Ti5Al3N8 [C2/m] by DFT-r2SCAN → electronic density of states near the Fermi level (within about 0.4 eV) 0.310 states/eV per atom